Simulation summary

Crystal; Space group; System; Theory; Remark; Result; experimental value
(001) Hf₂Cr₂C₃ surface; C2/m; t_film = 14.5 Å; PBEsol; -; "density of states within about 0.2 eV of the Fermi energy 0.577 states/eV per atom; spin polarisation of the electronic states near the Fermi level -5.62 %; maximum site-projected spin moment 1.206 μB"; -
SnIn₂Mg₃O₈; Cm; neutral oxygen-site vacancy (VO) (site 6 of 8), 28 atoms/cell; HSE06; -; "calculated widest band gap in the vicinity of the Fermi level 2.288 eV; calculated energy of the lowest unoccupied state relative to the highest occupied state 2.288 eV"; -
Sr2Au2Sb; Immm; (100) surface, 11.4 Å film; PBEsol; -; E_surf 0.73 J m⁻²; -
(101) Pb₃Au surface; I4̄2m; t_film = 8.0 Å; PBEsol; -; calculated energy band gap 0.00 eV; bulk Pb3Au (tetragonal, I-42m): band gap 0 eV (a metal, no gap)
NiSrSi₃; I4mm; aluminum-for-silicon substitution (AlSi) (5-fold site), on 1 of 27 sublattice sites; r²SCAN+SOC; -; density of states within about 0.4 eV of the Fermi energy 0.312 states/eV per atom; -
Zr3Ir2RhAl3; P-62m; (10-10) surface, 6.1 Å film; PBEsol; -; density of states within about 0.2 eV of the Fermi energy 0.803 states/eV per atom; -
Al₅GaPAs₅; Pmm2; antimony-for-phosphorus substitution (SbP), on 1 of 4 sublattice sites; mTASK; -; "calculated widest band gap in the vicinity of the Fermi level 2.553 eV; calculated energy of the lowest unoccupied state relative to the highest occupied state 2.553 eV"; -
ordered In₀.₂₅Ga₀.₅Al₀.₂₅P; Pmm2; -; HSE06; -; "calculated widest band gap in the vicinity of the Fermi level 2.226 eV; calculated energy of the lowest unoccupied state relative to the highest occupied state 2.226 eV"; -
Ga4Al4As6BiSb; Pm; -; PET-MAD-S 1.6 (machine-learned potential); -; "polycrystalline transverse sound velocity 2.685 km/s; elastic Debye temperature θ_D 304.7 K"; -
NiAu; P4/nmm; (001) surface, 20.8 Å film; HSE06; -; magnetic moment per atom 0.36 μ_B/atom; -
Au₂PdHf; Pmmn; -; BLYP; -; density of states within about 0.2 eV of the Fermi energy 0.402 states/eV per atom; -
CrRb₃H₆; Fm3̄m; cesium-for-rubidium substitution (CsRb) (12-fold site), on 1 of 12 sublattice sites; r²SCAN+rVV10; -; "net spin magnetic moment per cell 12 μB; maximum site-projected spin moment 2.329 μB"; -
Sr2Si; Pnma; (110) surface, 6.4 Å film; PBEsol; -; E_surf 0.57 J m⁻²; -
YbCeSe3; Cmcm; (100) surface, 4.0 Å film; HSE06; doubtful: it includes the strain energy of another functional's geometry; E_surf 0.42 J m⁻²; -
AgCoZr₄; P4/mmm; neutral cobalt self-interstitial (Coᵢ), 24-atom cell, μ_i = μ_i(pure element); r2SCAN; -; E_form 1.40 eV; -
SnSO; Imma; -; MACE-MPA-0 (machine-learned potential); -; formation energy per atom -0.92 eV/atom; -